Computed values

crystal; system; functional; length of the shortest adsorbate-to-surface F-Ru bond [Å]
F₂ on an otherwise clean Ru(0001) surface; coverage 0.99 per nm², reacted: split into 2 × F (on Ru), 1 F-F bond opened; r2SCAN+rVV10; 2.20